isolated neutral Si–Ge diatomic system, lowest of the calculated electronic states by scalar-relativistic r²SCAN → energy of the highest occupied orbital at an internuclear distance of 0.2 Å -4.15 eV, energy of the highest occupied orbital at an internuclear distance of 0.25 Å -3.54 eV, energy of the highest occupied orbital at an internuclear distance of 0.3 Å -3.03 eV, energy of the highest occupied orbital at an internuclear distance of 0.35 Å -2.43 eV, energy of the highest occupied orbital at an internuclear distance of 0.4 Å -2.62 eV, energy of the highest occupied orbital at an internuclear distance of 0.45 Å -3.23 eV
isolated neutral As–Tc diatomic system, lowest of the calculated electronic states by scalar-relativistic r²SCAN → energy of the highest occupied orbital at an internuclear distance of 1.3 Å -3.91 eV, energy of the highest occupied orbital at an internuclear distance of 1.4 Å -4.12 eV, energy of the highest occupied orbital at an internuclear distance of 1.5 Å -3.99 eV, energy of the highest occupied orbital at an internuclear distance of 1.6 Å -3.83 eV, energy of the highest occupied orbital at an internuclear distance of 1.8 Å -3.86 eV, energy of the highest occupied orbital at an internuclear distance of 2 Å -4.03 eV